compound, case, functional, remark, average ECN of Gd, mean distance from Gd to its bonded neighbours [Å], average atoms-in-molecules (AIM) charge on gadolinium [e], shortest interatomic distance d(Gd–Gd) [Å], minimum distance between Gd and the oxygen vacancy [Å], average change in bond vectors far from the dopants [Å]
"slab model of the orthorhombic Pca21 ZrO2 (100) surface (free-standing, 6 cation layers)", "polar axis c, 1×2 cell, bare, doped with 2 Gd for Zr and 1 O vacancy per 51 Å² cell, dopants in the second cation layer", r²SCAN+rVV10, not checked against measurements; the doped film is only metastable, 6.0, 2.268, 2.08, 3.70, 1.98, 0.03
"slab model of the orthorhombic Pca21 Hf0.5Zr0.5O2 (001) surface (free-standing, 6 cation layers)", "polar axis c, Hf and Zr in alternate planes, 1×2 cell, with 2 × (OH⁻ added on the positive face and H⁺ added on the negative face), doped with 2 Gd for Hf and 1 O vacancy per 53 Å² cell, dopants in the middle layers", r²SCAN+rVV10, not checked against measurements; the doped film is only metastable, 7.05, 2.319, 2.12, 5.24, 3.20, 0.09